[r2SCAN meta-GGA] Ca3Si4Zn2 (010) (space group C2/m), 8.2 Å thick layer: mean NN distance = 2.573 Å, z_max − z_min of the slab's atomic positions = 6.316 Å, shortest interatomic distance = 2.305 Å
[r2SCAN meta-GGA] BaPtZn (space group P6_3/mmc), point defect V(Zn)⁰, 24 atoms per supercell (remark: doubtful): DOS near E_F (about ±0.4 eV) = 0.398 states/eV per atom
[r2SCAN meta-GGA] AgBSe2 (110) (space group I-42d), 4.0 Å thick layer: calculated bandgap = 2.56 eV
[vdW-DF2] AuLa4Ru (100) (space group C2/c), 8.3 Å thick layer (remark: doubtful: it includes the strain energy of another functional's geometry): surface formation energy = 0.86 J/m²
[HSE06 hybrid DFT] CuInTe2 (space group I-42d), Si substituting for In, 1 in 8: calculated largest eigenvalue gap in the neighborhood of the Fermi level = 0.580 eV, calculated energy separation between the highest filled and lowest empty states = 0.000 eV [measured: undoped CuInTe2 (chalcopyrite, I-42d): band gap = 1.01 eV]
[DFT-LDA] Ge3S2SnTe2 (space group Pm), point defect Pb(Ge) (next to 1 S), 1/12 substitution: calculated energy separation between the highest filled and lowest empty states = 0.083 eV
[HSE06 hybrid DFT] Ag2AsSbSr (100) (space group P4/nmm), 9.2 Å thick layer: DOS near E_F (about ±0.2 eV) = 0.463 states/eV per atom
[DFT-LDA] Br4K2Sn (110) (space group C2/m), 8.1 Å thick layer: EA = 3.17 eV
[GGA-PBEsol] Ag2Al (001) (space group C2/c), 6.9 Å thick layer (remark: doubtful): DOS near E_F (about ±0.2 eV) = 0.519 states/eV per atom
[r2SCAN+SOC] Se6Sn2Ta, point defect Se(Sn)⁰ in a sheet, supercell size: 27 atoms, reference: pure elements (remark: doubtful: it includes the strain energy of another functional's geometry): formation energy = 2.00 eV
[HISS] Ir3Rh (100) (space group I4/mmm), 7.6 Å thick layer: calculated bandgap = 0.00 eV
[r2SCAN meta-GGA] Hf3TiC2N2 (space group P4/mmm), neutral N-on-C antisite (next to 6 Hf), 32-atom cell: mean radial shift ⟨Δr⟩ of the defect's first neighbours (negative if inward) = 0.018 Å, maximum host-atom displacement = 0.023 Å
[vdW-DF-cx] LaRhNiSi2 (space group P4/nmm): calculated bandgap = 0.00 eV
[r2SCAN meta-GGA] Cl5Fr2MoO (space group I4mm): calculated bandgap = 1.52 eV
[HSE06 hybrid DFT] Ta3TiC2Sn2 (space group P3m1), (11-20) surface, 6.4 Å film: WF = 4.09 eV
[r2SCAN meta-GGA] Ba3Hf2O7 (space group I4/mmm): electron effective mass = 0.52 m_e
[r2SCAN meta-GGA] ordered In0.5Al0.5Se (100) (space group C2/c), 12.0 Å thick layer: mean NN distance = 2.531 Å, z_max − z_min of the slab's atomic positions = 10.56 Å, shortest interatomic distance = 2.397 Å
[GGA-PBEsol] IrW, slab model of the (110) surface, ~8 Å thick, outermost Ir replaced by Pt: WF = 4.69 eV
[GAM] PtTa (space group Pmma): DOS near E_F (about ±0.4 eV) = 0.599 states/eV per atom
[GFN1-xTB (tight binding)] AgBeCl4Cu (space group I-4): Hill shear modulus = 6.53 GPa, polycrystalline Young's modulus (Hill) = 18.28 GPa, frequency of the highest optical mode at Γ in the computed cell = 540.5 1/cm, ΔE_mix vs. I-42m BeCu2Cl4 and I-42m BeAg2Cl4 = -6.360 meV per atom, Poisson's ratio (Hill) = 0.398, longitudinal sound speed in the polycrystalline material = 3.478 km s⁻¹
[r2SCAN meta-GGA] PtRu2NiGe4 (space group Pm): calculated energy separation between the highest filled and lowest empty states = 0.000 eV
[r2SCAN meta-GGA] Ca6GeO8 (space group Fm-3m), neutral Li interstitial, 30-atom cell, from the pure elements: formation energy = -0.15 eV
[rVV10] SSeZr (space group P2/m), nanosheet, 2-layer: directionally averaged hole effective mass (harmonic mean) = 0.199 m_e
[SOGGA11] Ca3CoMn2P6Ru3 (space group F222) (remark: doubtful: it includes the strain energy of another functional's geometry): ΔE_mix vs. I-4m2 CaMnRuP2 and I-4m2 CaCoRuP2 = -15.21 meV per atom
[HSE06 hybrid DFT] AlHfNiPd (space group P6_3mc), point defect Au(Ni), 1/8 substitution: substitution energy E_sub = -0.04 eV
[GGA-PBEsol] ZrReSe4, In substituting for Re in a sheet, 1 in 6: DOS near E_F (about ±0.4 eV) = 0.432 states/eV per atom
[GGA-PBEsol] HfSbY, slab model of the (100) surface, thickness: approx. 8 Å, indexing: ordered cell, substitution: Lu for outermost Y: DOS near E_F (about ±0.2 eV) = 1.096 states/eV per atom
[GGA-PBEsol] hexagonal vanadium disilicide (11-20), 7.5 Å thick layer: surface formation energy = 2.50 J/m²
[r2SCAN meta-GGA] SrAgCrTe3 (space group P21/m), (001) surface, 9.4 Å film: surface formation energy = 0.37 J/m²
[r2SCAN+SOC] CN3Nb3Ti (space group Pm-3m), point defect Si(C), 1/4 substitution: DOS near E_F (about ±0.4 eV) = 0.431 states/eV per atom
[PET-OMat-S (machine-learned potential)] BCoNSc (100) (space group P4/nmm), 4.9 Å thick layer: surface formation energy = 2.17 J/m²
[HSE06 hybrid DFT] MoSiV2 (110) (space group Ama2), 5.8 Å thick layer: calculated bandgap = 0.00 eV